{"compound": "Sc₂RuGeSi", "space_group": "C2/m", "method": "DFT (r2SCAN)", "mean interband ε2 from 800 to 2500 nm": 28}
{"compound": "vanadium disilicide", "space_group": "Fddd", "method": "DFT (r2SCAN)", "mean interband ε2 from 800 to 2500 nm": 14}